First-principles data

With PBE+D3(BJ), we obtain for rhombohedral LuAgPF in R3m, No. 160 a calculated band-gap energy of 0.44 eV.
Calculations on tetragonal mercury phosphide (HgP$_{4}$) in P4$_{1}$2$_{1}$2, No. 92 with PBE+U yield a calculated band-gap energy of 0.43 eV.
Calculations on trigonal scandium aluminum nitride (ScAl$_{2}$N$_{3}$) in P3m1, No. 156 (+2% (0001) biaxial strain) with PBE0 yield a calculated band-gap energy of 4.90 eV.
With PBE+D3(BJ), we obtain for hexagonal Cu-Cd compound Cu$_{2}$Cd$_{5}$ in P6$_{3}$/mmc, No. 194 a calculated band-gap energy of 0.00 eV.